DFT results

At the HSE level, near-interface H interstitial in Al2O3/Si(001) (0.5 Å into the amorphous Al2O3 from interface 1, the upper (001) face of Si against Al2O3, bonded to 1 O at charge +1, bonded to 1 Al at charge -1) (remark: one site in one model; its depth differs with its charge; this method missed its lab check) shows a transition level above valence band of Si (+1/-1) of 1.04 eV, a transition level below conduction band of Si (+1/-1) of 0.09 eV, a transition level above valence band of amorphous Al2O3 (+1/-1) of 3.27 eV and a transition level below conduction band of amorphous Al2O3 (+1/-1) of 2.17 eV. According to rev-vdW-DF2, the band of the antisymmetric Si-N stretch of N bonded to Hf and two Si (one mode per cell) at the reacting site before the step N-H* + N-Hf(NH2)3* → (N)2Hf(NH2)2* + NH3 (earlier: HfCl4 binds at N-H and loses Cl as HCl, then NH3 replaces the grafted group's Cl with NH2, releasing HCl (three times)) on β-Si3N4(0001) functionalized with NH2 at 6.0/nm² and NH at 6.0/nm² (cell area 1.5 nm²) (remark: such values missed their lab check in r2SCAN+rVV10) has a harmonic wavenumber of 1021 cm-1. At the GGA-PBEsol level, the band of the Hf-O stretch of OH bonded to Hf (mixed with the motion of the slab's own bonds; Hf-O stretch of O bonded to Hf and Si; 2 modes per cell) at the reacting site after the step O-Hf(C5H5)2Cl* + H2O → O-Hf(C5H5)2(OH)* + HCl (earlier: HfCp2Cl2 binds at O-H and loses Cl as HCl) on α-cristobalite SiO2(101) with 4.9 single silanols per nm² (1.6 nm² cell) (remark: such values missed their lab check in r2SCAN+rVV10; another conformer than in r2SCAN+rVV10; the product may have lower forms; less sure, as it couples to atoms that were held) shows a harmonic wavenumber (intensity-weighted mean) of 544 cm-1. At the r²SCAN on HSE06 geometries level, Ru_{Al} in w-aluminium nitride (charge -1, spin 1, about C3v symmetry, nucleus: Al with 4 N at 1.85 to 1.92 Å, 2.92 Å from the atom with the most spin, mean of 3 alike) (remark: the ground state is unsure; the sign means little, as η is near 1) shows a quadrupole coupling eQVzz/h of ²⁷Al of -2.09 MHz. According to HSE, Zn_{Si} in zinc-blende GeSi (an ordered alloy, charge 0, spin 1, about C3v symmetry, nucleus: Si with 4 Ge at 2.40 Å, 6.04 Å from the atom with the most spin, mean of 6 alike) (remark: probably depends on the cell's size) has a net spin on the atom (in its Voronoi cell) of 0.015 electrons, a net p spin on the atom (in its PAW sphere) of 0.006 electrons and a net d spin on the atom (in its PAW sphere) of 0.001 electrons. At the r²SCAN level, the Σ3 (55-1)/(117)[1-10] asymmetric tilt grain boundary in fcc Cu (tensile test perpendicular to the GB plane at 0 K with fixed in-plane lattice parameters, 53-site bicrystal 2.5 Å wide at its narrowest, GBs 13 Å apart, E_cut = 450 eV) (remark: not checked against measurements; a rearranged structure's, as its atoms slid first; usually a few % past an instability) shows an ideal tensile strength (the highest normal stress) of 14.8 GPa. At the rev-vdW-DF2 level, the band of the C-C stretch of CH bonded to two C and Pt (mixed with the bend of CH bonded to two C and Pt; the 3rd highest in wavenumber of 4 such; one mode per cell) at the reacting site after the step Pt(MeCp)Me3 → C9H15Pt* + H* (Pt(MeCp)Me3 dissociates at a C-H bond of the ring's methyl) on ruthenium(0001) carrying a quarter monolayer of oxygen in hcp hollows, (2×2) (cell area 1.0 nm²) (remark: the product may have lower forms) shows a mean length of the stretching bonds of 1.460 Å. According to HSE, Nb_{Hf}–Zr_{Hf} in monoclinic hafnium(IV) oxide (charge -1, spin 1, about C1 symmetry, nucleus: O with 3 Hf at 2.13 to 2.21 Å and 1 Nb at 2.22 Å, 2.22 Å from the atom with the most spin) has a principal ¹⁷O hyperfine value (smallest in size) of 1.64 MHz, a principal ¹⁷O hyperfine value (middle in size) of -1.84 MHz, a principal ¹⁷O hyperfine value (largest in size) of 4.64 MHz and a core-polarization part of the isotropic ¹⁷O hyperfine coupling of 1.17 MHz. According to DD-r²SCAN, As_{N}–Mn_{Ga} in wurtzite gallium mononitride (P6_3mc, No. 186) (charge-state-specific ground-state geometry) (remark: not checked against measurements) has a relaxation volume (charge +1, Fermi level at the valence band top) of 15.4 Å³, a relaxation volume (charge +1, Fermi level at the conduction band bottom) of 21.4 Å³, a slope of the formation energy with tensile biaxial strain in the (001) plane (charge +1, Fermi level at the valence band top) of -409 meV/%, a slope of the formation energy with tensile strain under uniaxial stress along [100] (charge +1, Fermi level at the valence band top, minimum over orientations) of -186 meV/% and a slope of the formation energy with tensile strain under uniaxial stress along [100] (charge +1, Fermi level at the valence band top, maximum over orientations) of -114 meV/%. According to LAK on r²SCAN geometries, an In atom (bonded to 6 O at 2.12 to 2.30 Å) in amorphous oxide of In and Zn in the atomic ratio 1:1 (melt-quench model no. 6, without defects) (remark: such values missed their lab check, which had only other elements; a learned potential made the glass) has a quadrupole coupling C_Q of ¹¹⁵In of -163 MHz. At the ωB97X-D3(BJ) level, the TS of the protolysis Ta(CH3O)2Br3(g) + CH3OH(g) → Ta(CH3O)3Br2(g) + HBr(g) (singlet-state reaction) shows a Ta-Br distance (breaking bond) of 3.04 Å, a Ta-Br Mayer bond order (breaking bond) of 0.32, a H-O distance (breaking bond) of 1.51 Å, a H-O Mayer bond order (breaking bond) of 0.17, a Ta-O distance (forming bond) of 1.99 Å and a Ta-O Mayer bond order (forming bond) of 0.84. According to GGA-PBEsol, diffusion of the Co self-interstitial along the coincidence interface of B20 CoSi(001) with Ti(0001) (6:15 interface supercell, azimuthal rotation 0°, misfit strain of 3.4% and -0.5% taken up by Ti) (remark: the same calculation in r2SCAN missed its lab check; an idealized interface; not relaxed in its magnetic state; the interface was relaxed in a higher electronic state) has a segregation energy from the same defect in bulk CoSi (negative if bound) of -5.08 eV.